Calculated properties

Au2O3Se3S [#1] was studied in r²SCAN+rVV10, where its crystallographic density Dx equals 6.68 g cm⁻³, its ΔE vs. competing phases equals -5 meV/atom and its cohesive energy per atom equals 3.60 eV atom⁻¹. Within r²SCAN+rVV10, Mg5CBi2 [#164] is found to have a crystallographic density Dx of 4.60 g cm⁻³, a ΔE vs. competing phases of 83 meV/atom, a cohesive energy per atom of 2.85 eV atom⁻¹ and an electronic DOS g(EF) of 0.18 per eV per atom. Within r2SCAN, aluminum orthophosphate (AlPO4) [#227] is found to have a crystallographic density Dx of 3.63 g cm⁻³, a ΔE vs. competing phases of 285 meV/atom and a cohesive energy per atom of 5.63 eV atom⁻¹. Measurements on AlPO4 (berlinite, P3121) find a density of 2.56 g/cm³. ZnWN2 [#186] was studied in r2SCAN, where its crystallographic density Dx equals 10.91 g cm⁻³, its cohesive energy per atom equals 5.19 eV atom⁻¹ and its electronic DOS g(EF) equals 0.014 per eV per atom. Within r2SCAN, silicon pyrophosphate (SiP2O7) [#4] is found to have a crystallographic density Dx of 3.03 g cm⁻³, a ΔE vs. competing phases of 13 meV/atom and a cohesive energy per atom of 5.63 eV atom⁻¹. Experiment gives SiP2O7 (AIII, monoclinic, P21/c) a density of 3.046 g/cm³ (single crystal, X-ray density, X-ray diffraction). Within r²SCAN+U, CuFe3O5 [#189] is found to have a crystallographic density Dx of 3.02 g cm⁻³ and a ΔE vs. competing phases of 326 meV/atom. Within r²SCAN+rVV10, thallous selenide (Tl2Se) [#194] is found to have a crystallographic density Dx of 8.29 g cm⁻³, a ΔE vs. competing phases of 32 meV/atom, a cohesive energy per atom of 2.86 eV atom⁻¹ and an electronic DOS g(EF) of 0.08 per eV per atom. As measured, Tl2Se (phase not stated) has a cohesive energy of 2.37 eV per atom (heats of formation). As measured, Tl2Se (tetragonal, P4/n) has a density of 9.05 g/cm³. Within r2SCAN, La2Rh3C2 [#65] is found to have a crystallographic density Dx of 7.92 g cm⁻³, a ΔE vs. competing phases of 169 meV/atom, a cohesive energy per atom of 6.03 eV atom⁻¹ and an electronic DOS g(EF) of 0.35 per eV per atom. GaCrMoTe4 [#143] was studied in r²SCAN+rVV10, where its crystallographic density Dx equals 6.22 g cm⁻³, its ΔE vs. competing phases equals 111 meV/atom, its cohesive energy per atom equals 3.53 eV atom⁻¹ and its electronic DOS g(EF) equals 0.28 per eV per atom. CTeO5 [#15] was studied in r²SCAN+rVV10, where its crystallographic density Dx equals 5.14 g cm⁻³, its ΔE vs. competing phases equals 214 meV/atom and its cohesive energy per atom equals 4.45 eV atom⁻¹. Within r2SCAN, SrAgNbO4 [#63] is found to have a crystallographic density Dx of 5.09 g cm⁻³, a ΔE vs. competing phases of 91 meV/atom and a cohesive energy per atom of 5.66 eV atom⁻¹. Within r2SCAN, Lu2Fe4GeSiC2 [#51] is found to have a crystallographic density Dx of 8.70 g cm⁻³, a ΔE vs. competing phases of 12 meV/atom, a cohesive energy per atom of 5.51 eV atom⁻¹ and an electronic DOS g(EF) of 0.29 per eV per atom.